Calculated properties

tetragonal Cu<sub>2</sub>PtMn in P4/mmm, #123, at 7.5 gigapascals by DFT (r2SCAN) → volume 13 Å³/atom
triclinic Ru<sub>2</sub>P<sub>2</sub>SeS in P-1, #2, P-1 chemical order, 36% hetero-pairs by DFT (PBEsol) → volume 15 Å³/atom